First-principles data

mTASK predicts that Co3AuSn2 (P-3m1) (NM calculation) has an electronic density of states near the Fermi level (within about 0.4 eV) of 0.843 states/eV per atom. r2SCAN meta-GGA gives Ti2NbAl9 (C2/m) (+3% biaxial strain in the (001) plane) an electronic density of states near the Fermi level (within about 0.4 eV) of 0.328 states/eV per atom, a strain energy Es of 21.20 meV per atom and a mean in-plane stress (negative in compression) of 6.986 GPa. optB88-vdW predicts that BaZnGa2Ge (F222) (I-4m2 ordering) has an electronic density of states near the Fermi level (within about 0.4 eV) of 0.326 states/eV per atom. GGA-PBEsol predicts that MgMnCoPt (P-42m) ((100) biaxial strain, ε = +2%) has an electronic density of states near the Fermi level (within about 0.4 eV) of 0.843 states/eV per atom, a spin polarisation near the Fermi level of 12.83 %, a maximum site-projected spin moment of 3.155 Bohr magnetons, a strain energy Es of 5.349 meV per atom and a mean in-plane stress (negative in compression) of 3.128 GPa. rev-vdW-DF2 gives Sn3MoSe2Te6 (P3m1) an electronic density of states near the Fermi level (within about 0.4 eV) of 0.548 states/eV per atom. GGA-PBEsol gives Y6NbSe12 (R-3) an electronic density of states near the Fermi level (within about 0.4 eV) of 0.455 states/eV per atom. GGA-PBEsol predicts that NiPtAl12 (P-1) has an electronic density of states near the Fermi level (within about 0.4 eV) of 0.349 states/eV per atom. GGA-PBEsol predicts that Ag3BiSe4 (Pc) has an electronic density of states near the Fermi level (within about 0.4 eV) of 0.577 states/eV per atom. vdW-DF3-opt1 predicts that Ti3TaMn4 (C2/m) has an electronic density of states near the Fermi level (within about 0.4 eV) of 1.078 states/eV per atom. optB86b-vdW gives SnMo3S6Te2 (P3m1) an electronic density of states near the Fermi level (within about 0.4 eV) of 0.117 states/eV per atom. HSE06 hybrid DFT predicts that Sc3Ag3MnSe8 (R-3m) has an electronic density of states near the Fermi level (within about 0.4 eV) of 0.119 states/eV per atom, a spin polarisation near the Fermi level of 43.65 % and a maximum site-projected spin moment of 3.890 Bohr magnetons. GGA-PBEsol gives LaMn2Ge2N (Cmmm) an electronic density of states near the Fermi level (within about 0.4 eV) of 0.674 states/eV per atom and a maximum site-projected spin moment of 2.222 Bohr magnetons.